## low-density amorphous InGaZnO₄ (5.53 g/cm³), O atom (bonded to 2 Ga and 1 Zn; 3.32 Å from the defect) at interstitial H (charge +1; as a hydroxyl; nearest metals Ga at 2.5 Å, In at 2.7 Å, In at 2.7 Å, In at 2.8 Å and Zn at 3.1 Å)
r2SCAN meta-GGA results
remark: such values missed their lab check; a learned potential made the glass
C_Q (e²qQ/h) of ¹⁷O: -5.12 MHz
EFG tensor asymmetry: 0.78